{"compound": "reaction Ru(Me-amd)2(CO)2* → Ru(Me-amd)(CO)2* + Me-amd* on Al-terminated RuAl(100) precovered with 13.6 H per nm²", "system": "1.61 nm² cell, Me-amd: N,N'-dimethylacetamidinate", "method": "RPBE//rev-vdW-DF2", "remark": "the barrier may be far too high, as the path may not begin at the reactant's lowest pose; DFT didn't follow the whole path", "activation energy from the adsorbed reactant [eV]": 0.98}